We ran GGA-PBE on LiGaS2 in I-42d and found that its elastic constant C13 is 39.29 GPa, its elastic constant C33 is 63.46 GPa, its elastic constant C44 is 33.14 GPa, its Poisson's ratio (Hill average) is 0.293, its longitudinal speed of sound in a polycrystal is 5.134 km/s and its transverse speed of sound in a polycrystal is 2.777 km/s.
When Cd_{In} in Al3InN4 in P-43m (1/4 substitution) is calculated with LDA (remark: doubtful: it includes the strain energy of another functional's geometry), the substitution energy is 2.54 eV.
When a sheet of WHfSe4 in Cm (N = 2 layers) is calculated with rev-vdW-DF2, the work function is 5.76 eV.
When the (0001) face of α-Tl (5.6 Å thick layer) is calculated with GGA-PBE, the work function is 3.71 eV. Measurements on Tl (P63/mmc) find a work function of 3.68 eV (photoelectric).
We ran GGA-PBE on Fe7Co in Im-3m and found that its lattice constant a is 5.691 Å.
We ran GGA-PBEsol on the (010) face of TiMo in Cmmm (9.2 Å thick layer) (remark: doubtful: it includes the strain energy of another functional's geometry) and found that its surface energy is 2.39 J/m2.
We ran r²SCAN on the (001) face of rock-salt AgCl (21.8 Å thick layer) and found that its ionization potential is 5.48 eV. In the lab, AgCl (Fm-3m) shows an ionisation energy of 7.55 eV (UPS).
We ran vdW-DF-C09 on the (110) face of Hf3TiC2N2 in P4mm (9.1 Å thick layer) (remark: doubtful: it includes the strain energy of another functional's geometry) and found that its surface energy is 1.96 J/m2.
We ran optB88-vdW on the (11-20) face of TiTaCAl in R3m (7.7 Å thick layer) and found that its work function is 3.86 eV.
When Fe2GeSi in P-6m2 is calculated with WC, the magnetic moment is 0.56 μB/atom. Experiment gives FeSi0.5Ge0.5 (alloy, P213) a saturation moment per atom of 0.1 μB (polycrystal, spontaneous moment).
We ran GGA-PBEsol on the (110) surface of LiCaMg2 in P4/mmm (7.7 Å film) and found that its work function is 2.33 eV.
When Zn_{In} in hexagonal InGaO3 in P63/mmc (1/6 substitution) is calculated with MACE-MPA-0 (machine-learned potential), the substitution energy is 1.79 eV.